Calculations on a surface Rh atom (bonded to 9 Rh, and to Cl of the adsorbate; 0.1 Å above the adsorbate-free surface's top heavy atom; one of 4 alike) beside intact adsorbed TaCl5 on clean Rh(111) surface (at a coverage of 1.01/nm²) with r²SCAN ΔSCF on r²SCAN+rVV10 geometries (remark: its lab check passed, but had no case like this) yield a Rh 3d5/2 binding energy (referenced to the Fermi level, calibrated to one measured line) of 306.83 eV, a Rh 3d5/2 BE shift from the substrate signal of -0.39 eV, an initial-state part of BE(Rh 3d5/2) − BE(substrate Rh 3d5/2) of -0.47 eV and a screening component of the substrate-referenced rhodium 3d5/2 binding-energy shift of 0.08 eV.